DFT results

CaHfIr in P4/nmm; r²SCAN; density: 9.31 g cm⁻³; signed distance to the hull of all other phases (positive above): 27 meV/atom; cohesive energy per atom: 5.86 eV/atom; total DOS at the Fermi energy: 1.02 per eV per atom
Cs2PbO2 (cesium lead oxide) in P-1; r2SCAN+rVV10; density: 6.04 g cm⁻³; signed distance to the hull of all other phases (positive above): -15 meV/atom; cohesive energy per atom: 3.48 eV/atom
MgMnTe2 (magnesium manganese telluride) in P-4m2; r²SCAN; density: 4.26 g cm⁻³; signed distance to the hull of all other phases (positive above): 14 meV/atom; cohesive energy per atom: 3.19 eV/atom
β-ferrous sulfate; r2SCAN+U; density: 3.53 g cm⁻³; signed distance to the hull of all other phases (positive above): -63 meV/atom [measured: FeSO4 (α, CrVO4 type, Cmcm): density 3.65 g/cm³ (powder, X-ray density)]
YTeS in Cmcm; r2SCAN+rVV10; density: 4.74 g cm⁻³; signed distance to the hull of all other phases (positive above): 102 meV/atom; cohesive energy per atom: 5.03 eV/atom; total DOS at the Fermi energy: 0.16 per eV per atom
pyrite-type ruthenium disulfide in Pa-3; r²SCAN; density: 6.14 g cm⁻³; signed distance to the hull of all other phases (positive above): -417 meV/atom; cohesive energy per atom: 4.75 eV/atom [measured: density 6 g/cm³ (laurite, pyrite type), cohesive energy 4.87 eV per atom (heats of formation)]
Fe4Si (iron silicide) in I4/m; r²SCAN; density: 7.19 g cm⁻³; signed distance to the hull of all other phases (positive above): 61 meV/atom; cohesive energy per atom: 4.79 eV/atom; total DOS at the Fermi energy: 0.47 per eV per atom
ScHfN2 (scandium hafnium nitride) in I4_1/amd; r²SCAN; density: 9.14 g cm⁻³; signed distance to the hull of all other phases (positive above): -7 meV/atom; cohesive energy per atom: 7.11 eV/atom; total DOS at the Fermi energy: 0.22 per eV per atom
Ba2ZnP2 (barium zinc phosphide) in Ibam; r2SCAN+rVV10; density: 4.73 g cm⁻³; signed distance to the hull of all other phases (positive above): -46 meV/atom; cohesive energy per atom: 3.76 eV/atom
Tl2TiS4 (thallium titanium sulfide) in Pbca; r²SCAN; density: 5.60 g cm⁻³; signed distance to the hull of all other phases (positive above): 7 meV/atom; cohesive energy per atom: 3.82 eV/atom
ZnBeSi2N4 in I-4; r²SCAN; density: 4.18 g cm⁻³; signed distance to the hull of all other phases (positive above): 51 meV/atom; cohesive energy per atom: 5.35 eV/atom
La3HfSb5 in P63/mcm; r²SCAN; density: 7.72 g cm⁻³; signed distance to the hull of all other phases (positive above): -18 meV/atom; cohesive energy per atom: 4.63 eV/atom; total DOS at the Fermi energy: 0.30 per eV per atom
breathing pyrochlore Cr4InLiS8; r²SCAN; density: 3.68 g cm⁻³; signed distance to the hull of all other phases (positive above): -31 meV/atom; cohesive energy per atom: 4.07 eV/atom
Hf-In compound Hf5In in P4/mmm; r²SCAN; density: 12.74 g cm⁻³; signed distance to the hull of all other phases (positive above): 20 meV/atom; cohesive energy per atom: 5.81 eV/atom; total DOS at the Fermi energy: 0.87 per eV per atom
ordered Hf0.875Ti0.125O2 in P1; r²SCAN; density: 9.78 g cm⁻³; signed distance to the hull of all other phases (positive above): 38 meV/atom; cohesive energy per atom: 7.65 eV/atom
Cs5K4Au in I4/m; r²SCAN; density: 1.79 g cm⁻³; signed distance to the hull of all other phases (positive above): 60 meV/atom; cohesive energy per atom: 1.04 eV/atom; total DOS at the Fermi energy: 0.69 per eV per atom